[an optimally tuned hybrid (PBE-based)] tetragonal TlInSe2: SR exact-exchange weight from optimal tuning = 26.3 %, spread Ω of the Wannier function used in the optimal tuning = 3.32 Å²
[an optimally tuned hybrid (PBE-based)] MgSb2Te4 [R-3m]: SR exact-exchange weight from optimal tuning = 24.6 %, spread Ω of the Wannier function used in the optimal tuning = 4.90 Å²
[an optimally tuned hybrid (PBE-based)] Tl2TeO3 [P21/c]: SR exact-exchange weight from optimal tuning = 20.3 %, spread Ω of the Wannier function used in the optimal tuning = 1.28 Å²
[an optimally tuned hybrid (PBE-based)] orthorhombic GeS: SR exact-exchange weight from optimal tuning = 21.4 %, spread Ω of the Wannier function used in the optimal tuning = 2.50 Å²
[an optimally tuned hybrid (PBE-based)] Sr2ZnMoO6 [P21/c]: SR exact-exchange weight from optimal tuning = 21.2 %, spread Ω of the Wannier function used in the optimal tuning = 1.27 Å²
[an optimally tuned hybrid (PBE-based)] monoclinic Ag2Ga2TeS3 [C2, #5]: SR exact-exchange weight from optimal tuning = 31.0 %, spread Ω of the Wannier function used in the optimal tuning = 3.07 Å²
[an optimally tuned hybrid (PBE-based)] chalcopyrite CuGaSe2 [I-42d, #122]: SR exact-exchange weight from optimal tuning = 26.7 %, spread Ω of the Wannier function used in the optimal tuning = 3.65 Å²
[an optimally tuned hybrid (PBE-based)] chalcopyrite ZnSiAs2: SR exact-exchange weight from optimal tuning = 26.4 %, spread Ω of the Wannier function used in the optimal tuning = 3.19 Å²
[an optimally tuned hybrid (PBE-based)] Cs2ZnSnTe4 [I-42m]: SR exact-exchange weight from optimal tuning = 34.4 %, spread Ω of the Wannier function used in the optimal tuning = 3.35 Å²
[an optimally tuned hybrid (PBE-based)] monoclinic AgCdInS3 [Cm, #8]: SR exact-exchange weight from optimal tuning = 28.0 %, spread Ω of the Wannier function used in the optimal tuning = 2.24 Å²
[an optimally tuned hybrid (PBE-based)] orthorhombic BeGeN2 [C222, #21]: SR exact-exchange weight from optimal tuning = 25.7 %, spread Ω of the Wannier function used in the optimal tuning = 1.27 Å²
[an optimally tuned hybrid (PBE-based)] trigonal CaZn2N2 [P-3m1, #164]: SR exact-exchange weight from optimal tuning = 16.2 %, spread Ω of the Wannier function used in the optimal tuning = 2.65 Å²
[an optimally tuned hybrid (PBE-based)] monoclinic Ga3BN4 [Cm, #8]: SR exact-exchange weight from optimal tuning = 21.6 %, spread Ω of the Wannier function used in the optimal tuning = 1.89 Å²
[an optimally tuned hybrid (PBE-based)] zinc-blende CdS [F-43m]: SR exact-exchange weight from optimal tuning = 29.7 %, spread Ω of the Wannier function used in the optimal tuning = 2.77 Å²
[an optimally tuned hybrid (PBE-based)] tetragonal Tl2HgSnTe4 [I-42m, #121]: SR exact-exchange weight from optimal tuning = 23.8 %, spread Ω of the Wannier function used in the optimal tuning = 4.14 Å²
[an optimally tuned hybrid (PBE-based)] tetragonal MgCdZn2Se4 [I-4, #82]: SR exact-exchange weight from optimal tuning = 36.1 %, spread Ω of the Wannier function used in the optimal tuning = 2.76 Å²
[an optimally tuned hybrid (PBE-based)] CdZn2Te3 [Cc]: SR exact-exchange weight from optimal tuning = 34.4 %, spread Ω of the Wannier function used in the optimal tuning = 3.41 Å²
[an optimally tuned hybrid (PBE-based)] triclinic SbAs3Se6 [P-1, #2]: SR exact-exchange weight from optimal tuning = 24.9 %, spread Ω of the Wannier function used in the optimal tuning = 2.96 Å²
[an optimally tuned hybrid (PBE-based)] orthorhombic La3SbSe6 [Cmc2_1, #36]: SR exact-exchange weight from optimal tuning = 34.7 %, spread Ω of the Wannier function used in the optimal tuning = 2.91 Å²
[an optimally tuned hybrid (PBE-based)] tetragonal ZnCN2 [I-42d, #122]: SR exact-exchange weight from optimal tuning = 30.4 %, spread Ω of the Wannier function used in the optimal tuning = 1.20 Å²
[an optimally tuned hybrid (PBE-based)] monoclinic Tl2CdTe2 [P2_1/c, #14]: SR exact-exchange weight from optimal tuning = 25.3 %, spread Ω of the Wannier function used in the optimal tuning = 6.38 Å²
[an optimally tuned hybrid (PBE-based)] tetragonal Cu2BeSnS4 [I-42m, #121]: SR exact-exchange weight from optimal tuning = 25.5 %, spread Ω of the Wannier function used in the optimal tuning = 0.83 Å²
[an optimally tuned hybrid (PBE-based)] monoclinic Cu2HfSe3 [C2/m, #12]: SR exact-exchange weight from optimal tuning = 31.0 %, spread Ω of the Wannier function used in the optimal tuning = 2.51 Å²
[an optimally tuned hybrid (PBE-based)] monoclinic SiSeS [P2_1/c, #14]: SR exact-exchange weight from optimal tuning = 35.9 %, spread Ω of the Wannier function used in the optimal tuning = 2.25 Å²
[an optimally tuned hybrid (PBE-based)] Cs2Te4O9 [I-42d]: SR exact-exchange weight from optimal tuning = 24.2 %, spread Ω of the Wannier function used in the optimal tuning = 1.00 Å²
[an optimally tuned hybrid (PBE-based)] chalcopyrite CuGaTe2: SR exact-exchange weight from optimal tuning = 27.8 %, spread Ω of the Wannier function used in the optimal tuning = 7.45 Å²
[an optimally tuned hybrid (PBE-based)] V2As4O15 [P21]: SR exact-exchange weight from optimal tuning = 31.0 %, spread Ω of the Wannier function used in the optimal tuning = 0.96 Å²
[an optimally tuned hybrid (PBE-based)] CuBS2 [I-42d]: SR exact-exchange weight from optimal tuning = 24.7 %, spread Ω of the Wannier function used in the optimal tuning = 3.59 Å²
[an optimally tuned hybrid (PBE-based)] monoclinic Ag2HgGeTe2Se2 [C2, #5]: SR exact-exchange weight from optimal tuning = 27.6 %, spread Ω of the Wannier function used in the optimal tuning = 3.51 Å²
[an optimally tuned hybrid (PBE-based)] rhombohedral SrBi2Te4 [R-3m, #166]: SR exact-exchange weight from optimal tuning = 28.8 %, spread Ω of the Wannier function used in the optimal tuning = 4.76 Å²
[an optimally tuned hybrid (PBE-based)] triclinic ordered Ga1.5Al0.5O3 [P-1, #2]: SR exact-exchange weight from optimal tuning = 29.6 %, spread Ω of the Wannier function used in the optimal tuning = 0.94 Å²
[an optimally tuned hybrid (PBE-based)] orthorhombic La3BiO6 [Cmcm, #63]: SR exact-exchange weight from optimal tuning = 23.6 %, spread Ω of the Wannier function used in the optimal tuning = 1.70 Å²